| crystal | space group | system | lab value | functional | remark | result |
|---|---|---|---|---|---|---|
| YGaAlN3(100) slab | P21 | 15.3 Å thick film | - | HSE06@PBE | - | calculated minimum direct band gap 3.046 eV |
| NbSi3C4 | P3m1 | neutral Si_Nb center, supercell of 32 atoms | - | vdW-DF-C09 | - | average DOS within approximately ±0.4 eV of the Fermi level 0.195 states/eV per atom |
| PtCuAl3(11-20) slab | P3m1 | 6.4 Å thick film | - | DFT (LDA) | doubtful: it includes the strain energy of another functional's geometry | E_surf 1.61 J/m^2 |
| MgGeO3 | C2/m | (100) surface, 10.7 Å film | - | DFT (LDA) | doubtful: it includes the strain energy of another functional's geometry | E_surf 1.20 J/m^2 |
| MoGeSi(110) slab | I4mm | 11.6 Å thick film | - | DFT-PBEsol | doubtful: it includes the strain energy of another functional's geometry | E_surf 2.19 J/m^2 |
| CrMoCN | P3m1 | (11-20) surface, 4.2 Å film | - | DFT-r2SCAN | doubtful | average DOS within approximately ±0.2 eV of the Fermi level 0.594 states/eV per atom |
| CoPt2NiSi2(11-20) slab | R3m | 7.7 Å thick film | - | DFT-PBE | - | work function Φ 5.00 eV |
| Hf3Se5Te | P3m1 | - | - | DFT-PBE | - | average DOS within approximately ±0.4 eV of the Fermi level 0.137 states/eV per atom |
| ordered Cs0.5Rb0.5F(11-20) slab | R-3m | 4.2 Å thick film | - | HSE06@PBE | - | calculated minimum direct band gap 6.317 eV |
| Bi2SSeTe | R3m | sheet, 2 layers | - | PBE+D3(BJ) | - | cleaving energy 0.45 J/m^2 |
| Cs2GeCl6(111) slab | Fm-3m | 5.7 Å thick film | - | DFT (LDA) | - | electron affinity (EA) 4.41 eV |
| Sn2GeSiO8 | Cmm2 | neutral V_O center (site 1 of 4), 24-atom supercell, elemental reference states | - | DFT-PBEsol | - | formation energy 4.05 eV |
| In3PAsSb(010) slab | Cm | 6.5 Å thick film | - | DFT-HSE06 | - | electron affinity (EA) 4.23 eV |
| Mg2TiGeO6 | R3 | - | - | DFT-PBE | - | lattice parameter along the a axis 5.064 Å; c lattice constant 13.94 Å; ρ_calc 4.268 g/cm^3; mean NN distance 1.917 Å; mean Ge–neighbor distance (6 nearest neighbors) 1.943 Å |
| NiRu3GeSi | Pmn21 | - | - | DFT-PBEsol | - | average DOS within approximately ±0.4 eV of the Fermi level 0.824 states/eV per atom; enthalpy of mixing ΔH_mix from the Pmn21 end members Ni4GeSi and Ru4GeSi 40.34 meV atom⁻¹ |
| GeTe | - | neutral V_Te center in a sheet, supercell of 36 atoms | - | DFT-HSE06 | - | calculated maximum bandgap in the neighbourhood of the Fermi energy 0.536 eV; calculated gap between the highest occupied and lowest unoccupied levels 0.536 eV |
| Bi2Ge2O7 | Fd-3m | - | - | DFT-PBE | - | ρ_calc 8.231 g/cm^3; mean NN distance 2.037 Å; lattice parameter along the a axis 10.29 Å; mean Ge–neighbor distance (6 nearest neighbors) 1.965 Å |
| alpha-PtO2 | P-3m1 | sheet, 1 layer | - | r2SCAN+D3(BJ) | - | electron effective mass 1.41 m_0 |
| ordered Cd0.2Hg0.8S(100) slab | Imm2 | 4.2 Å thick film | - | DFT-HSE06 | - | electron affinity (EA) 3.94 eV |
| Cd3F2Br4 | I4/mmm | - | - | DFT-PBE | - | average high-frequency dielectric constant 3.264 |
| TlBiS2(11-20) slab | R-3m | 8.3 Å thick film | bulk TlBiS2 (R-3m): band gap 0.4 eV | HSE06@PBE | - | calculated minimum direct band gap 2.257 eV |
| Li3Al2 | R-3m | (0001) surface, 4.7 Å film | - | PET-OMat-S (machine-learned potential) | - | E_surf 0.67 J/m^2 |
| Ti2NbVO8 | C222 | - | - | DFT-PBE | - | E_f -2.78 eV per atom |
| Ga2AlAsSb2 | Imm2 | - | - | WC | doubtful: the gap is so narrow that the bands may be inverted | electron effective mass 0.03 m_0 |